Simulation summary

ScHI₂ [R3m, rhombohedral]
functional: HISS+SOC
remark: doubtful
CBM effective mass: 0.94 mₑ

HfPt4S4Se6 [Cm], sheet, 2 layers
functional: r2SCAN+D3(BJ)
CBM effective mass: 0.61 mₑ

KIrTeSe [C2/m, monoclinic]
functional: DFT-LDA
remark: doubtful
CBM effective mass: 0.26 mₑ

CaSn₂O₃ [Pnma, orthorhombic]
functional: r2SCAN+D3(BJ)
CBM effective mass: 0.52 mₑ

Mo₃WOs₂Te₈ [P1, triclinic]
functional: mBEEF
CBM effective mass: 0.75 mₑ

Ba₂MgAl₂As₄ [C2/m, monoclinic]
functional: SCAN+rVV10
CBM effective mass: 0.33 mₑ

TiGeTe₆ [C2/m, monoclinic], atomically thin sheet, 1 layer
functional: HSE06+D3(BJ)
CBM effective mass: 0.13 mₑ

AlInB₈P₆Sb₄ [Pm, monoclinic]
functional: r2SCAN+rVV10
remark: doubtful
CBM effective mass: 0.36 mₑ